Calculated properties

Within HSE06 at r²SCAN's lattice, B on Si's site next to Pt on Si's site in diamond cubic Si (Fd-3m) (charge 0, Cs but nearly C3v symmetry) is found to have a ⟨d(B–Si)⟩ (defect B, 3 neighbors, 64-site cell, 1 k-point) of 2.089 Å.